DFT results

According to LAK ΔSCF on r2SCAN geometries, an In atom (neighbours O at 2.08, 2.09, 2.14, 2.17 and 2.24 Å; nearest metal Ga at 3.04 Å) in amorphous InGaZnO4 (cooled at 270 K/ps) (defect-free, quenched sample 8) (remark: not checked against measurements; a learned potential made the glass) has an In 3d core-level binding energy shift relative to the In average in the defect-free film of 0.55 eV.